Simulation summary

the aqueous conversion of [TaF3(OH)2(H2O)] (octahedral, singlet) to [TaOF3(H2O)2] (octahedral, singlet) (balanced by liquid water) was studied in r²SCAN-D4/SMD//B3LYP-D4 with no outer waters (remark: not checked against measurements), where its ΔG°(25 °C) equals 3.9 kJ/mol.

Within HSE06 on r²SCAN geometries, an In atom (bonded to 5 O; 2.88 Å from the defect) at interstitial H (charge -1; as a hydroxyl; nearest metals In at 2.6 Å, In at 2.6 Å, In at 2.8 Å, In at 2.9 Å and In at 3.0 Å) in amorphous In₂O₃ (a-In₂O₃) (remark: such values missed their lab check, which had only other elements; a learned potential made the glass; it may ionize in a larger cell; metals trap two of the electrons, and in HSE06 such forms are almost never as stable as charge +1; includes a lasting rearrangement of the glass) is found to have a ¹¹⁵In nuclear quadrupole coupling constant (C_Q) of -364 MHz.